Computed values

| Compound | Case | Theory | d(H–Cl) at the TS (bond formed) [Å] | d(Zr–O) at the TS (bond formed) [Å] | TS bond length of the O–H bond that is cleaved [Å] | TS bond length of the Zr–Cl bond that is cleaved [Å] | Lower bound on the imaginary mode frequency at the first-order saddle point [cm^-1] |
|---|---|---|---|---|---|---|---|
| α-cristobalite SiO2(101) with 4.9 single silanols per nm² | reaction O-H* + O-ZrCl3* → (O)2ZrCl2* + HCl (later ligand exchange; following O-H* + ZrCl4 → O-ZrCl3* + HCl; the grafted Zr is bonded to one O and one OH of the surface), 1.63 nm² cell | r2SCAN+rVV10 | 1.43 | 2.07 | 1.37 | 2.84 | 295 |